With r2SCAN molecular dynamics, we obtain for the recoil ejection of H from the surface of rearranged form of α-cristobalite SiO2(101) with NH2 (kick along the outward normal to the H atom, which has 1 H-N bond to the surface and is outermost, 1.63 nm² cell at 0 K) (remark: not checked against measurements) a threshold recoil energy of 5.33 eV and a ratio of threshold recoil energy to frozen-atom removal energy of 1.04.
With r2SCAN molecular dynamics, we obtain for the recoil ejection of Br from the surface of Br/Mo(110) at a coverage of 4.8 atoms/nm² (kick along the outward normal to the Br atom, which has 3 Br-Mo bonds to the surface and is outermost, 0.84 nm² cell at 0 K) (remark: this method missed its lab check on differences between elements' cohesive energies; the fragment may still share charge with the slab where its flight was stopped) a threshold recoil energy of 4.23 eV and a ratio of threshold recoil energy to frozen-atom removal energy of 1.03.